Calculated properties

Q: What does r2SCAN+rVV10 give for the band of the rock of CH2 bonded to C and N (mixed with the rock of CH3 bonded to C; N-C stretch of CH3 bonded to N; the higher in wavenumber of 2 such; one mode per cell) at the reacting site after the step Hf(NEtMe)4 → Hf(NEtMe)3* + NEtMe* on bare buckled-dimer Ge(100)-p(2×2) surface (slab model with a cell area of 1.3 nm²) (remark: not checked against measurements; the product may have lower forms)?
A: The IR intensity per cell with the field normal to the surface is 0.5 km/mol.

Q: What does binary-encounter-Bethe (BEB) theory on G0W0 levels//ωB97X-D3(BJ) give for gaseous GaBr3(C2H4) (name: tribromo(ethylene)gallium) (remark: not checked against measurements)?
A: The electron energy at which the ionization cross section peaks is 65 eV.

Q: What does rev-vdW-DF2 give for the band of the Si-H stretch of SiH bonded to Ge and two Si (one mode per cell) at the reacting site after the step Ge2H6(g) → Ge2H5* + H* (at the two atoms of one dimer (bare Si and bare Ge)) on otherwise H-passivated Si(001)-(2×1) surface (slab model with a cell area of 2.4 nm²) (remark: not checked against measurements; the product may have lower forms)?
A: The IR intensity per cell with the field normal to the surface is 20 km/mol.

Q: What does optB88-vdW//rev-vdW-DF2 give for the bond-breaking step CH3OH* → CH3O* + hydrogen adatom on molybdenum (110) with a preadsorbed C6H6 density of 1.7 nm⁻² (periodic surface cell of 1.75 square nanometres) (remark: not checked against measurements)?
A: The reaction energy E_rxn, non-interacting separate adsorbates is -1.55 eV.

Task: estimate the rev-vdW-DF2 result for the band of the bend of OH bonded to two Hf (the 3rd highest in wavenumber of 4 such; one mode per cell) at the reacting site after the step O-H* + Si(nPr)Cl3 → O-Si(nPr)Cl2* + HCl on hydroxylated monoclinic HfO2(-111), with 2.3 terminal OH and 2.3 bridging OH per nm² (1.3 nm² cell) (remark: such values missed their lab check in r2SCAN+rVV10; the product may have lower forms).
Answer: band position (harmonic approximation) 829 cm-1

Q: What does rev-vdW-DF2 give for NHNH* → NHN* + H* on Ir(100)?
A: The N-H separation at the saddle point for the dissociating bond is 1.45 Å, the ν_imag of the transition state (magnitude, slab frozen) is 1149 cm-1, the net adsorbate charge at the transition state from Bader analysis is -0.56 e and the change in forward activation energy on including zero-point energy is -0.19 eV.

Q: What does ωB97M-V/SMD//B3LYP-D4 with 12 explicit outer waters give for [Au(C5H7O2)(OH)]- (solvent: water) (linear, singlet, ligand bound by 1 C; ligand, in any protonation state: acetylacetonate)?
A: The combined IAO charge of all outer-sphere H2O molecules is -0.46 e.

Q: What does RPBE on r2SCAN geometries give for cobalt incorporated on the osmium sublattice in OsAl in Pm-3m (remark: not checked against measurements)?
A: The solution energy of Co relative to bulk Co and bulk Os is -0.24 eV.

Task: estimate the HSE06 result for Ca- and Mo-codoped o-HfO2 (Pca2₁), Ca at 3.12% and Mo at 3.12% of the cation sublattice (no applied stress, one SQS realization with cell contents Hf30CaMoO64) (remark: not checked against measurements).
Answer: one third of the trace of the optical dielectric tensor 4.47

Task: estimate the r2SCAN+rVV10//rev-vdW-DF2 result for the Al(CH3)3I* → Al(CH3)3* + I* step on a θ-CuAl2(101) slab with mixed Al/Cu termination (remark: this method puts whole depositions too far uphill).
Answer: reaction energy E_rxn, non-interacting separate adsorbates -0.55 eV

Task: estimate the RPBE//rev-vdW-DF2 result for AlH(CH3)2(ads) on RuAl(100) (Al-term., 1.9 PF3/nm² preadsorbed) (periodic surface cell of 1.07 square nanometres) (remark: the same calculation in rev-vdW-DF2 missed its lab check on clean surfaces; it may split as it lands).
Answer: chemisorption or physisorption energy (negative if bound) -1.31 eV and change in adsorption energy relative to the clean surface (positive = weaker binding) -0.03 eV

Q: What does harmonic transition-state theory on r2SCAN+rVV10//rev-vdW-DF2 give for the dissociation of adsorbed SiH3SiH to adsorbed SiH3 and SiH on Si-terminated HfSi(210) (lattice constants b < c < a) (remark: the same calculation in rev-vdW-DF2 missed its lab check on barriers; an adsorbate has partly split)?
A: The lg(k_fwd/s⁻¹) at 200 °C is 5.7, the lg(k_fwd/s⁻¹) at 300 °C is 6.9 and the lg(k_fwd/s⁻¹) at 400 °C is 7.7.

Q: What does r2SCAN+rVV10 give for monoclinic HfO2, space group P21/c, with Sc on 3.12% and V on 3.12% of cation sites (no applied stress, one SQS realization with cell contents Hf30ScVO64) (remark: not checked against measurements)?
A: The shortest lattice parameter of the pseudocubic cell is 5.079 Å, the intermediate pseudocubic lattice parameter is 5.170 Å and the longest pseudocubic axis is 5.257 Å.

Q: What does r2SCAN ΔSCF on r2SCAN+rVV10 geometries give for a C atom (bonded to 2 H, C and S) of intact adsorbed BuSH on bare NiSi(010), in the setting Pnma, whose b is the shortest axis (coverage 0.89 per nm²) (remark: its lab check passed, but had no case like this; the thin slab distorts; the surface is metastable, as it has a lower form; at best metastable, as a reacted form is lower)?
A: The C 1s BE (vs. EF, one-point calibration to experiment) is 285.40 eV.

Q: What does rev-vdW-DF2 give for adsorbed CH3N(CH3)CH2CH2NCH3 on Al-terminated Ni2Al3(10-11)?
A: The shortest adsorbate-to-substrate N–Al bond distance is 2.06 Å, the max. C-N bond length (adsorbate) is 1.49 Å and the C–C bond distance in the adsorbate is 1.53 Å.

Q: What does PBEsol give for layered hexagonal GaN co-doped with 4.17 cat% Sr and 4.17 cat% Zr, held flat (no applied stress, one SQS realization with cell contents Ga44Sr2Zr2N48) (remark: not checked against measurements)?
A: The unit-cell parameter a is 3.367 Å and the c-axis lattice parameter is 4.726 Å.

Task: estimate the r2SCAN on r2SCAN+rVV10 geometries result for a vacuum-separated Hf0.5Zr0.5O2 (001) slab containing 6 cation layers and constructed from the monoclinic structure (space group P21/c) (Hf and Zr in alternate planes, 2×1 cell, bare, doped with 1 Ce for Hf per 53 Å² cell, dopants in the second cation layer at the face with the lower vacuum level before doping) (remark: the same calculation in r2SCAN+rVV10 missed its lab check).
Answer: Ce segregation energy relative to the film center, negative when favorable -0.044 eV per Ce

Task: estimate the r2SCAN ΔSCF result for the complex formed by rhenium incorporated on the tungsten sublattice and nitrogen incorporated on the selenium sublattice in 2H-tungsten(IV) selenide (2H polytype, at the measured lattice, charge 0, atom: Re with 1 N at 2.03 Å and 5 Se at 2.51 to 2.53 Å, part of the defect) (remark: such values missed their lab check, which had only other elements; the frozen core may make Re's shifts too large).
Answer: Re 4f BE shift referenced to the rhenium-on-tungsten defect with charge +1 -0.24 eV, Re 4f initial-state CLS vs. Re_W (q = +1) -0.26 eV and final-state contribution to the Re 4f core-level shift relative to Re on the W site in charge state +1 0.02 eV

Q: What does HSE06 on r2SCAN geometries give for an O atom (neighbours Ga at 1.89 Å (which has 4 O), Zn at 1.92 Å (3 O), Zn at 2.06 Å (4 O), Zn at 2.29 Å (4 O); 2.72 Å from the defect) at an O vacancy (charge +2; the missing O was bonded to 1 Ga and 3 Zn; nearest metals Zn at 2.0 Å, Zn at 2.4 Å, Zn at 2.6 Å, Ga at 2.6 Å and Zn at 3.0 Å) in amorphous ternary oxide containing gallium and zinc in a mole ratio of 1 to 5 (remark: such values missed their lab check; a learned potential made the glass)?
A: The C_Q(¹⁷O) is 3.10 MHz and the electric field gradient asymmetry parameter is 0.60.

Q: What does r2SCAN+rVV10 give for the reaction C2H5* + H* → C2H6(g) (recombinative desorption) at two bonded surface atoms (In-C2H5 and Sb-H) on otherwise clean InSb(110) (1.80 nm² cell)?
A: The d(C–H) at the TS (bond formed) is 1.68 Å, the R(In-C) in the transition-state geometry, bond broken is 2.37 Å, the R(Sb-H) in the transition-state geometry, bond broken is 2.02 Å and the lower bound on ν_imag at the transition state is 1113 cm-1.

Task: estimate the ωB97X-D3(BJ) result for the entrance-channel complex of the gas-phase In(CH3O)2F + CH3OH → In(CH3O)3 + HF protolysis (spin singlet).
Answer: entropy relative to the separated reactants at 298 K and 1 bar -146.1 J/(mol K) and sum of Hirshfeld atomic charges Σq over the fragment from reactant 1 -0.21 e

Task: estimate the HSE06 on r2SCAN geometries result for an O atom (bonded to 1 In and 2 Ga; 2.64 Å from the defect) at an O vacancy holding one H (charge +1; as H on metal; the missing O was bonded to 1 In, 2 Ga and 1 Zn; nearest metals Ga at 1.8 Å, In at 2.0 Å, Ga at 2.6 Å, Zn at 3.1 Å and Ga at 3.2 Å) in amorphous In-Ga-Zn oxide (In:Ga:Zn = 3:2:1) (remark: such values missed their lab check; a learned potential made the glass).
Answer: C_Q(¹⁷O) 4.00 MHz

Q: What does LDA give for a bilayer of MoSiGeN4 (N-Ge-N-Mo-N-Si-N from the bottom) on MoSiGeN4 (N-Si-N-Mo-N-Ge-N from the bottom) in AbBcBbA BcCaCcB stacking (stacking sequence read from the bottom up, capital letters denote anions) (remark: not checked against measurements)?
A: The VB edge position relative to E_vac on the upper side is -5.208 eV and the conduction band minimum relative to the top vacuum level is -4.037 eV.

Q: What does TASK give for defect complex of W_Ga and H near the interface of amorphous SiO2 on amorphous InGaZnO4 (0.3 Å deep in a-InGaZnO4, measured from interface 1) (remark: one site in one model; shallow levels aren't counted; the passivant doesn't stay bonded at the defect; its depth differs with its charge)?
A: The stable charge state q at EF = EV (amorphous InGaZnO4) is 4 e and the q at EF = E_CBM of amorphous InGaZnO4 is 2 e.